We ran PET-OMAD-S (machine-learned potential) on ordered CsBr0.5I0.5 (P4/mmm, no. 123) and found that its G_Hill is 4.69 GPa, its Hill Young's modulus EH is 12.25 GPa, its elastic constant C11 is 16.51 GPa, its elastic constant C12 is 11.74 GPa, its elastic constant C13 is 3.24 GPa and its elastic constant C33 is 25.23 GPa.